Calculations on Cd<sub>In</sub> in cubic indium oxide (q = 0, S = 1/2, 6-fold coordinated In site with a mean O–In distance of 2.19 Å, approximate C2 symmetry) with r2SCAN on HSE06 geometries yield a spin population summed over all Cd atoms of 0.10 electrons, a spin population summed over all In atoms of -0.02 electrons and a spin population summed over all O atoms of 0.93 electrons.